Cl substituting for Si at the (101) twin boundary in MnP-type NiSi, 1.98 solute atoms per nm²; DFT (r2SCAN) (remark: a lower structure may exist; the solute changed the boundary's structure); shortest Cl-Ni distance 2.24 Å; Bader charge of the Cl solute -0.57 e; expansion normal to the boundary, relative to the clean one 0.12 Å
Cl substituting for Al at the Σ7 (321)[-111] symmetric tilt grain boundary in CsCl-type NiAl, 1.09 solute atoms per nm²; DFT (r2SCAN); shortest Cl-Ni distance 2.22 Å; shortest Cl-Al distance 2.40 Å; Bader charge of the Cl solute -0.78 e; expansion normal to the boundary, relative to the clean one 0.11 Å
nickel (space group Fm3̄m, cubic), Cl diffusing interstitially, ferromagnetic, at the highest saddle for diffusion in three dimensions, Cl next to 4 Ni; RPBE; shortest Cl-Ni distance 1.99 Å; distance of Cl from the nearest ideal Ni site 1.45 Å; length of Cl's hop 1.53 Å